Relaxed structures from a DFT study of interstitial Au at the Frank partial of interstitial type in Si (Fd-3m)

They can include metastable forms and reference structures, such as a clean host or a free molecule. Learned potentials proposed many of the starting structures, and made any amorphous part.

The defect in the dipole's cell (AuSi624, charge +1), relaxed in r2SCAN:
625
Lattice="20.0514 -20.3168 -0.0005 20.2121 20.3168 -0.0013 0 0 15.3992" pbc="T T T"
Si 25.354 -12.422 0.011
Si 25.367 -10.085 0.04
Si 18.652 -9.759 0.018
Si 14.127 -9.144 0.012
Si 20.899 -9.023 0.031
Si 14.142 -6.755 0.046
Si 29.928 -6.679 0.047
Si 29.951 -4.32 0.027
Si 25.576 6.821 0.046
Si 18.805 9.019 0.034
Si 25.585 9.213 0.007
Si 21.051 9.773 0.018
Si 14.329 10.039 0.044
Si 14.338 12.384 0.007
Si 27.654 -9.573 0.075
Si 27.648 -7.201 0.074
Si 20.919 -6.674 0.062
Si 23.196 -6.003 0.072
Si 16.378 -5.892 0.062
Si 23.231 -3.628 0.1
Si 16.392 -3.514 0.108
Si 25.514 -2.947 0.11
Si 11.807 -2.8 0.12
Si 18.671 -2.74 0.108
Si 21.069 2.748 0.119
Si 27.927 2.816 0.12
Si 23.356 3.528 0.118
Si 16.474 3.598 0.126
Si 23.352 5.916 0.066
Si 16.511 5.973 0.088
Si 9.785 6.538 0.118
Si 18.79 6.666 0.07
Si 12.053 7.112 0.1
Si 12.05 9.488 0.071
Si 25.474 -0.523 0.194
Si 18.721 -0.367 0.169
Si 20.992 0.374 0.154
Si 14.184 2.886 0.155
Si 9.763 4.146 0.169
Si 27.7 0.236 0.318
Si 14.195 0.47 0.267
Si 11.926 -0.293 0.423
Si 31.331 1.405 1.435
Si 8.28 -1.328 1.472
Si 5.991 -1.129 1.602
Si 33.612 1.16 1.634
Si 33.638 -1.103 1.746
Si 5.937 1.13 1.66
Si 19.689 -19.146 1.785
Si 6.376 -4.745 1.849
Si 8.499 -3.618 1.846
Si 35.76 -1.937 1.779
Si 3.823 1.951 1.751
Si 37.747 1.979 1.784
Si 22.11 16.016 1.846
Si 22.039 18.356 1.756
Si 19.883 19.16 1.789
Si 24.113 -16.07 1.876
Si 17.548 -15.995 1.862
Si 19.745 -15.213 1.87
Si 26.442 -13.271 1.937
Si 13.099 -13.166 1.882
Si 19.745 -12.884 1.906
Si 15.281 -12.209 1.899
Si 21.979 -12.171 1.919
Si 15.283 -9.853 1.933
Si 10.819 -9.533 1.902
Si 17.511 -9.012 1.947
Si 10.859 -7.16 1.893
Si 33.319 -4.748 1.876
Si 35.607 -4.247 1.866
Si 28.869 -3.467 1.945
Si 31.218 3.709 1.878
Si 6.36 4.724 1.898
Si 33.331 4.824 1.858
Si 28.862 7.268 1.906
Si 22.204 9.037 1.946
Si 28.892 9.642 1.9
Si 24.427 9.907 1.931
Si 17.699 12.155 1.92
Si 24.429 12.264 1.894
Si 19.931 12.887 1.901
Si 13.247 13.239 1.927
Si 26.609 13.249 1.875
Si 19.918 15.22 1.863
Si 28.744 -10.479 2.007
Si 21.994 -9.841 1.953
Si 24.268 -9.239 1.967
Si 31.008 -7.562 1.984
Si 24.275 -6.889 1.991
Si 17.524 -6.651 1.983
Si 26.55 -6.314 2.003
Si 12.988 -6.01 1.974
Si 19.786 -5.89 1.993
Si 26.57 -3.935 2.006
Si 12.976 -3.579 2.035
Si 19.817 -3.526 2.028
Si 22.103 -2.808 2.032
Si 15.242 -2.73 2.043
Si 28.74 -1.124 2.03
Si 19.912 3.528 2.038
Si 26.79 3.654 2.018
Si 19.936 5.893 1.999
Si 26.743 6.091 1.967
Si 13.121 6.189 2.032
Si 22.197 6.672 1.985
Si 15.4 6.817 2.01
Si 8.698 7.465 2.027
Si 15.416 9.181 1.975
Si 17.688 9.817 1.956
Si 10.964 10.389 1.998
Si 22.119 -0.425 2.083
Si 24.379 0.323 2.092
Si 17.595 0.422 2.111
Si 24.528 2.737 2.053
Si 17.62 2.797 2.056
Si 10.801 3.145 2.129
Si 13.084 3.786 2.071
Si 15.323 -0.338 2.169
Si 10.88 0.712 2.425
Si 30.583 -0.116 2.982
Si 8.819 -0.065 3.334
Si 5.01 -1.915 3.55
Si 32.367 -1.576 3.641
Si 7.142 1.595 3.577
Si 34.529 1.959 3.606
Si 20.729 -18.346 3.699
Si 2.851 -1.155 3.661
Si 36.742 -1.136 3.713
Si 2.817 1.155 3.675
Si 36.7 1.178 3.694
Si 18.846 18.363 3.716
Si 20.823 -16.006 3.789
Si 23.042 -15.276 3.804
Si 16.459 -15.22 3.791
Si 23.072 -12.966 3.842
Si 16.428 -12.897 3.826
Si 18.642 -12.104 3.835
Si 11.985 -10.148 3.831
Si 7.573 -7.669 3.805
Si 9.711 -6.513 3.811
Si 5.169 -4.201 3.765
Si 9.727 -4.127 3.794
Si 32.216 -3.896 3.784
Si 7.447 3.875 3.82
Si 34.495 4.257 3.792
Si 30.068 6.745 3.833
Si 32.191 7.828 3.817
Si 27.746 10.287 3.829
Si 21.048 12.116 3.828
Si 23.258 12.933 3.813
Si 16.603 12.963 3.841
Si 16.618 15.281 3.802
Si 23.213 15.253 3.773
Si 18.833 16.017 3.782
Si 25.354 -12.422 3.864
Si 25.365 -10.085 3.893
Si 18.645 -9.765 3.871
Si 27.653 -9.576 3.93
Si 14.146 -9.119 3.863
Si 20.892 -9.035 3.883
Si 27.645 -7.205 3.93
Si 14.151 -6.737 3.897
Si 20.908 -6.688 3.916
Si 29.919 -6.666 3.92
Si 23.184 -6.035 3.924
Si 16.387 -5.881 3.915
Si 29.923 -4.299 3.914
Si 30.131 4.417 3.85
Si 23.358 5.916 3.912
Si 16.51 5.974 3.938
Si 18.789 6.667 3.92
Si 25.585 6.81 3.897
Si 18.806 9.019 3.883
Si 25.592 9.205 3.858
Si 12.046 9.494 3.93
Si 21.052 9.774 3.867
Si 14.325 10.046 3.896
Si 14.329 12.392 3.861
Si 23.209 -3.669 3.951
Si 16.401 -3.506 3.961
Si 25.494 -3.036 3.959
Si 11.806 -2.801 3.971
Si 18.682 -2.734 3.963
Si 25.403 -0.614 4.032
Si 27.709 -0.572 4.028
Si 18.745 -0.364 4.029
Si 21.03 0.376 4.023
Si 21.075 2.749 3.965
Si 14.183 2.888 4.007
Si 28.098 3.215 3.964
Si 23.359 3.53 3.957
Si 16.472 3.599 3.978
Si 9.763 4.148 4.019
Si 9.785 6.54 3.969
Si 12.051 7.117 3.953
Si 14.189 0.471 4.122
Si 11.922 -0.293 4.276
Si 29.278 1.204 4.423
Si 8.282 -1.329 5.323
Si 5.993 -1.13 5.451
Si 5.937 1.129 5.507
Si 33.455 1.182 5.479
Si 19.704 -19.146 5.614
Si 35.673 -1.907 5.626
Si 33.521 -1.075 5.598
Si 3.824 1.952 5.597
Si 37.766 1.983 5.601
Si 22.05 18.354 5.591
Si 19.898 19.161 5.616
Si 24.114 -16.069 5.725
Si 17.553 -15.992 5.707
Si 19.749 -15.207 5.717
Si 10.86 -7.157 5.749
Si 6.377 -4.746 5.698
Si 33.298 -4.731 5.729
Si 35.583 -4.225 5.715
Si 8.499 -3.619 5.696
Si 6.361 4.726 5.749
Si 33.375 4.891 5.749
Si 24.43 12.264 5.741
Si 19.932 12.888 5.748
Si 26.61 13.248 5.724
Si 19.918 15.22 5.707
Si 22.112 16.014 5.691
Si 26.443 -13.27 5.789
Si 13.114 -13.114 5.754
Si 19.75 -12.877 5.756
Si 15.296 -12.183 5.762
Si 21.986 -12.161 5.77
Si 15.293 -9.833 5.79
Si 22.006 -9.828 5.806
Si 10.821 -9.529 5.759
Si 24.282 -9.22 5.822
Si 17.52 -8.999 5.802
Si 24.3 -6.863 5.848
Si 17.535 -6.64 5.837
Si 12.989 -6.008 5.827
Si 19.798 -5.878 5.848
Si 31.181 1.603 5.785
Si 19.938 5.893 5.846
Si 26.744 6.105 5.84
Si 22.2 6.672 5.831
Si 28.861 7.286 5.771
Si 22.206 9.036 5.793
Si 15.416 9.182 5.823
Si 28.891 9.655 5.762
Si 17.689 9.817 5.803
Si 24.429 9.908 5.779
Si 17.7 12.154 5.764
Si 13.237 13.253 5.782
Si 28.744 -10.474 5.862
Si 30.998 -7.542 5.855
Si 26.583 -6.28 5.862
Si 26.63 -3.89 5.878
Si 12.977 -3.578 5.886
Si 19.837 -3.513 5.883
Si 28.917 -3.316 5.858
Si 22.132 -2.796 5.889
Si 15.243 -2.729 5.893
Si 22.203 -0.415 5.948
Si 17.623 2.797 5.904
Si 24.554 2.75 5.868
Si 19.916 3.528 5.884
Si 26.804 3.674 5.906
Si 13.083 3.787 5.922
Si 31.231 3.905 5.852
Si 13.12 6.19 5.883
Si 15.399 6.818 5.859
Si 8.698 7.468 5.88
Si 10.961 10.402 5.858
Si 15.325 -0.337 6.018
Si 24.505 0.341 5.991
Si 17.598 0.422 5.959
Si 10.8 3.146 5.979
Au 28.857 -0.879 6.105
Si 10.876 0.713 6.277
Si 8.816 -0.064 7.186
Si 5.007 -1.916 7.397
Si 7.138 1.595 7.427
Si 34.571 1.964 7.391
Si 20.728 -18.344 7.539
Si 2.848 -1.156 7.505
Si 36.768 -1.133 7.519
Si 30.695 0.151 7.539
Si 2.816 1.155 7.52
Si 36.734 1.183 7.503
Si 18.864 18.361 7.533
Si 20.825 -16.004 7.636
Si 16.486 -15.213 7.647
Si 5.169 -4.202 7.613
Si 9.725 -4.124 7.646
Si 32.392 -1.564 7.57
Si 16.618 15.28 7.636
Si 23.214 15.253 7.621
Si 18.834 16.016 7.625
Si 23.044 -15.273 7.652
Si 23.078 -12.961 7.692
Si 16.444 -12.889 7.68
Si 25.359 -12.414 7.714
Si 18.656 -12.09 7.687
Si 11.967 -10.173 7.691
Si 25.374 -10.074 7.746
Si 18.662 -9.748 7.722
Si 14.133 -9.13 7.718
Si 20.912 -9.008 7.734
Si 7.571 -7.661 7.66
Si 14.146 -6.744 7.75
Si 9.71 -6.509 7.664
Si 32.227 -3.881 7.666
Si 7.447 3.874 7.67
Si 34.531 4.256 7.655
Si 29.988 6.703 7.725
Si 32.146 7.791 7.684
Si 18.807 9.019 7.73
Si 25.587 9.219 7.713
Si 21.053 9.774 7.714
Si 14.325 10.047 7.744
Si 27.742 10.298 7.688
Si 21.049 12.116 7.675
Si 14.33 12.393 7.706
Si 23.258 12.932 7.662
Si 16.605 12.962 7.681
Si 27.661 -9.559 7.785
Si 27.656 -7.182 7.792
Si 20.942 -6.655 7.766
Si 29.919 -6.612 7.795
Si 23.226 -5.976 7.775
Si 16.384 -5.884 7.766
Si 29.926 -4.221 7.81
Si 23.29 -3.594 7.803
Si 16.4 -3.507 7.81
Si 25.598 -2.914 7.807
Si 11.805 -2.8 7.821
Si 18.683 -2.734 7.811
Si 21.086 2.75 7.804
Si 23.374 3.529 7.789
Si 16.472 3.599 7.825
Si 29.978 4.35 7.755
Si 23.358 5.917 7.756
Si 16.511 5.975 7.786
Si 9.785 6.541 7.82
Si 18.79 6.667 7.767
Si 25.577 6.83 7.755
Si 12.051 7.119 7.804
Si 12.046 9.497 7.781
Si 25.776 -0.488 7.868
Si 18.752 -0.364 7.87
Si 21.042 0.376 7.856
Si 14.183 2.886 7.854
Si 27.983 2.943 7.862
Si 9.763 4.148 7.87
Si 14.188 0.47 7.969
Si 11.921 -0.293 8.125
Si 28.14 0.442 8.165
Si 8.276 -1.328 9.174
Si 5.987 -1.13 9.301
Si 33.7 1.17 9.35
Si 33.7 -1.094 9.428
Si 5.932 1.129 9.356
Si 31.428 1.439 9.373
Si 3.818 1.952 9.446
Si 37.767 1.986 9.439
Si 22.044 18.355 9.435
Si 19.704 -19.145 9.455
Si 6.374 -4.742 9.55
Si 8.497 -3.617 9.547
Si 35.805 -1.946 9.459
Si 22.112 16.015 9.537
Si 19.89 19.16 9.455
Si 24.115 -16.069 9.574
Si 17.568 -15.989 9.562
Si 19.762 -15.202 9.57
Si 26.445 -13.268 9.638
Si 13.101 -13.16 9.599
Si 19.761 -12.871 9.606
Si 15.284 -12.202 9.608
Si 21.996 -12.149 9.62
Si 15.288 -9.847 9.637
Si 10.815 -9.527 9.615
Si 17.518 -9.003 9.65
Si 10.859 -7.156 9.601
Si 33.32 -4.74 9.589
Si 35.611 -4.25 9.567
Si 31.212 3.745 9.617
Si 6.361 4.727 9.598
Si 33.337 4.834 9.584
Si 28.83 7.307 9.646
Si 22.204 9.036 9.643
Si 28.882 9.67 9.626
Si 24.425 9.912 9.634
Si 17.701 12.155 9.609
Si 24.427 12.268 9.594
Si 19.933 12.886 9.595
Si 13.249 13.247 9.632
Si 26.607 13.253 9.578
Si 19.919 15.218 9.552
Si 28.747 -10.47 9.712
Si 22.02 -9.813 9.655
Si 24.296 -9.195 9.671
Si 31.005 -7.531 9.706
Si 24.322 -6.83 9.699
Si 17.536 -6.642 9.684
Si 26.604 -6.223 9.716
Si 12.986 -6.008 9.677
Si 19.802 -5.875 9.693
Si 26.651 -3.812 9.743
Si 12.976 -3.578 9.736
Si 19.843 -3.511 9.726
Si 22.141 -2.788 9.728
Si 15.242 -2.729 9.741
Si 17.625 2.797 9.749
Si 24.525 2.755 9.727
Si 19.919 3.528 9.726
Si 19.937 5.892 9.694
Si 26.732 6.103 9.689
Si 13.123 6.185 9.729
Si 22.198 6.67 9.678
Si 15.401 6.817 9.707
Si 8.7 7.471 9.73
Si 15.418 9.181 9.67
Si 17.69 9.817 9.65
Si 10.963 10.41 9.708
Si 28.921 -3.157 9.77
Si 22.23 -0.411 9.757
Si 24.545 0.348 9.776
Si 17.598 0.422 9.798
Si 10.8 3.144 9.829
Si 26.757 3.667 9.756
Si 13.084 3.783 9.77
Si 15.325 -0.338 9.863
Si 10.873 0.712 10.127
Si 28.868 -0.7 10.18
Si 8.811 -0.062 11.036
Si 4.999 -1.912 11.248
Si 30.875 0.088 11.152
Si 7.13 1.594 11.278
Si 34.663 1.963 11.298
Si 20.721 -18.344 11.39
Si 32.54 -1.578 11.366
Si 2.837 -1.156 11.355
Si 36.806 -1.14 11.386
Si 2.809 1.155 11.369
Si 36.805 1.175 11.376
Si 18.894 18.355 11.395
Si 20.831 -16.004 11.488
Si 23.049 -15.271 11.503
Si 16.481 -15.212 11.491
Si 23.081 -12.959 11.541
Si 16.444 -12.89 11.526
Si 18.656 -12.092 11.535
Si 11.964 -10.196 11.535
Si 7.565 -7.656 11.515
Si 9.707 -6.508 11.515
Si 5.165 -4.197 11.464
Si 9.723 -4.123 11.496
Si 32.252 -3.875 11.512
Si 7.445 3.872 11.519
Si 29.972 4.229 11.546
Si 34.527 4.255 11.494
Si 29.993 6.617 11.539
Si 32.134 7.76 11.522
Si 27.732 10.304 11.546
Si 21.047 12.115 11.525
Si 23.254 12.937 11.513
Si 16.614 12.953 11.534
Si 16.635 15.268 11.494
Si 23.21 15.257 11.47
Si 18.848 16.011 11.477
Si 25.362 -12.408 11.562
Si 25.379 -10.066 11.592
Si 18.66 -9.752 11.57
Si 27.665 -9.548 11.63
Si 14.128 -9.142 11.564
Si 20.908 -9.011 11.582
Si 27.663 -7.167 11.635
Si 14.144 -6.752 11.596
Si 20.934 -6.661 11.614
Si 29.925 -6.586 11.633
Si 23.213 -5.98 11.625
Si 16.382 -5.888 11.612
Si 23.348 3.528 11.648
Si 23.349 5.915 11.61
Si 16.512 5.973 11.635
Si 18.791 6.666 11.616
Si 25.57 6.817 11.609
Si 12.053 7.109 11.649
Si 18.806 9.019 11.579
Si 25.583 9.212 11.566
Si 12.052 9.483 11.621
Si 21.052 9.772 11.565
Si 14.329 10.041 11.593
Si 14.339 12.386 11.556
Si 29.943 -4.182 11.659
Si 23.261 -3.603 11.656
Si 16.399 -3.51 11.656
Si 25.548 -2.899 11.671
Si 11.805 -2.8 11.671
Si 18.681 -2.736 11.653
Si 18.753 -0.365 11.703
Si 21.044 0.375 11.679
Si 21.07 2.749 11.656
Si 14.186 2.886 11.703
Si 27.919 2.858 11.684
Si 16.476 3.598 11.673
Si 9.762 4.145 11.719
Si 9.785 6.537 11.668
Si 25.552 -0.472 11.784
Si 14.188 0.47 11.816
Si 11.921 -0.294 11.973
Si 27.791 0.324 11.976
Si 8.27 -1.326 13.023
Si 31.396 1.397 13.065
Si 5.979 -1.129 13.153
Si 5.924 1.13 13.209
Si 33.676 1.163 13.194
Si 19.723 -19.148 13.322
Si 35.826 -1.947 13.322
Si 33.725 -1.101 13.294
Si 3.808 1.949 13.3
Si 37.793 1.984 13.318
Si 22.048 18.355 13.297
Si 19.896 19.159 13.324
Si 24.112 -16.072 13.425
Si 17.567 -15.99 13.407
Si 19.76 -15.204 13.417
Si 13.094 -13.176 13.439
Si 10.859 -7.165 13.446
Si 6.371 -4.737 13.401
Si 33.331 -4.746 13.433
Si 35.62 -4.252 13.416
Si 8.495 -3.615 13.397
Si 31.206 3.694 13.431
Si 6.359 4.724 13.447
Si 33.323 4.816 13.421
Si 24.423 12.271 13.443
Si 19.935 12.885 13.448
Si 26.602 13.259 13.43
Si 19.923 15.217 13.408
Si 22.114 16.015 13.393
Si 26.443 -13.271 13.485
Si 19.759 -12.873 13.454
Si 15.277 -12.211 13.452
Si 21.993 -12.153 13.468
Si 15.282 -9.856 13.484
Si 22.014 -9.819 13.503
Si 10.814 -9.54 13.456
Si 24.29 -9.203 13.518
Si 17.511 -9.011 13.497
Si 31.016 -7.562 13.522
Si 24.311 -6.841 13.544
Si 17.526 -6.651 13.532
Si 12.986 -6.013 13.524
Si 19.788 -5.886 13.541
Si 19.935 5.892 13.546
Si 26.734 6.07 13.533
Si 22.196 6.668 13.534
Si 28.843 7.257 13.467
Si 22.202 9.035 13.495
Si 15.419 9.178 13.521
Si 28.889 9.635 13.459
Si 17.692 9.814 13.503
Si 24.42 9.915 13.482
Si 10.967 10.388 13.539
Si 17.704 12.151 13.465
Si 13.255 13.241 13.479
Si 28.746 -10.476 13.555
Si 26.593 -6.237 13.559
Si 26.628 -3.829 13.579
Si 12.976 -3.581 13.583
Si 19.82 -3.523 13.576
Si 28.905 -3.189 13.611
Si 22.106 -2.799 13.58
Si 15.242 -2.731 13.588
Si 22.126 -0.421 13.631
Si 17.601 0.421 13.642
Si 24.491 2.744 13.588
Si 17.624 2.796 13.602
Si 19.916 3.527 13.583
Si 26.746 3.621 13.597
Si 13.085 3.783 13.619
Si 13.123 6.185 13.579
Si 15.402 6.814 13.557
Si 8.698 7.466 13.576
Si 15.327 -0.339 13.708
Si 24.379 0.343 13.66
Si 10.801 3.143 13.678
Si 28.82 -0.731 13.92
Si 10.877 0.711 13.975
Si 8.815 -0.062 14.883
Si 30.834 0.106 14.876
Si 4.998 -1.911 15.104
Si 7.135 1.595 15.125
Si 34.627 1.957 15.148
Si 32.48 -1.581 15.187
Si 2.836 -1.155 15.217
Si 2.808 1.155 15.232
Si 36.776 1.174 15.231
Si 20.718 -18.348 15.261
Si 20.821 -16.008 15.34
Si 16.478 -15.216 15.335
Si 5.165 -4.197 15.318
Si 9.726 -4.124 15.342
Si 32.241 -3.89 15.346
Si 36.794 -1.14 15.258
Si 34.525 4.252 15.332
Si 16.633 15.269 15.348
Si 23.211 15.255 15.326
Si 18.845 16.012 15.33
Si 18.884 18.357 15.262
Si 23.041 -15.278 15.353
Si 23.073 -12.967 15.39
Si 16.44 -12.895 15.371
Si 18.651 -12.098 15.382
Si 11.963 -10.198 15.379
Si 7.57 -7.664 15.355
Si 9.709 -6.509 15.359
Si 7.446 3.874 15.369
Si 29.982 4.204 15.374
Si 30.002 6.6 15.373
Si 32.136 7.757 15.362
Si 27.741 10.293 15.378
Si 21.046 12.116 15.379
Si 23.255 12.935 15.366
Si 16.612 12.954 15.387
